First-principles data

Task: estimate the r²SCAN result for wurtz-kesterite Li2CoSnS4.
Answer: gap slope with pressure -12.2 meV/GPa, calculated gap slope with log volume 0.51 eV, calculated least direct gap slope with log volume 0.23 eV, log moment slope with log volume 0.04 and hydrostatic bulk modulus 41.9 GPa

Task: estimate the r²SCAN result for Ag3V4O12 [No. 1].
Answer: gap slope with pressure -22.9 meV/GPa, calculated gap slope with log volume 1.31 eV, calculated least direct gap slope with log volume 1.44 eV, log moment slope with log volume 0.15 and hydrostatic bulk modulus 57.5 GPa

Q: What does r²SCAN give for Nd2As4O9 [No. 2] (remark: 4f levels left out)?
A: The gap slope with pressure is -7.9 meV/GPa, the calculated gap slope with log volume is 0.22 eV, the calculated least direct gap slope with log volume is 1.73 eV and the hydrostatic bulk modulus is 27.8 GPa.

Q: What does r2SCAN+rVV10 give for C10H5F3N4S [No. 2]?
A: The gap slope with pressure is -109 meV/GPa, the calculated gap slope with log volume is 1.45 eV, the calculated least direct gap slope with log volume is 1.17 eV and the hydrostatic bulk modulus is 13.3 GPa.

Task: estimate the r2SCAN+U result for Mn3WO6 [R-3].
Answer: gap slope with pressure -28.9 meV/GPa, calculated gap slope with log volume 3.94 eV, calculated least direct gap slope with log volume 3.82 eV, log moment slope with log volume 0.09 and hydrostatic bulk modulus 136 GPa

Task: estimate the r²SCAN result for Zn2SeS [R3m].
Answer: gap slope with pressure 56.0 meV/GPa, calculated gap slope with log volume -3.98 eV, calculated least direct gap slope with log volume -3.98 eV and hydrostatic bulk modulus 71.1 GPa

Task: estimate the r2SCAN+U result for CuNi2(PO4)2 [No. 14].
Answer: gap slope with pressure 8.4 meV/GPa, calculated gap slope with log volume -0.89 eV, calculated least direct gap slope with log volume -1.00 eV, log moment slope with log volume 0.02 and hydrostatic bulk modulus 105 GPa

Q: What does r2SCAN+rVV10 give for elpasolite Cs2NaLuCl6?
A: The gap slope with pressure is -24.9 meV/GPa, the calculated gap slope with log volume is 0.63 eV, the calculated least direct gap slope with log volume is 0.63 eV and the hydrostatic bulk modulus is 25.3 GPa.

Q: What does r2SCAN+rVV10 give for SrIn2S4 [No. 70]?
A: The gap slope with pressure is 34.7 meV/GPa, the calculated gap slope with log volume is -1.39 eV, the calculated least direct gap slope with log volume is -1.44 eV and the hydrostatic bulk modulus is 40.1 GPa.

Task: estimate the r²SCAN result for monoclinic double perovskite Sr2CaMoO6.
Answer: gap slope with pressure 12.2 meV/GPa, calculated gap slope with log volume -1.54 eV, calculated least direct gap slope with log volume -1.60 eV and hydrostatic bulk modulus 126 GPa

Q: What does r²SCAN give for PdAuF5 [C2/c]?
A: The gap slope with pressure is -40.2 meV/GPa, the calculated gap slope with log volume is 1.14 eV, the calculated least direct gap slope with log volume is 0.95 eV, the log moment slope with log volume is 0.27 and the hydrostatic bulk modulus is 28.5 GPa.

Task: estimate the r2SCAN+rVV10 result for Ca3PBr3 [I4132].
Answer: gap slope with pressure -93.9 meV/GPa, calculated gap slope with log volume 2.69 eV, calculated least direct gap slope with log volume 2.19 eV and hydrostatic bulk modulus 28.6 GPa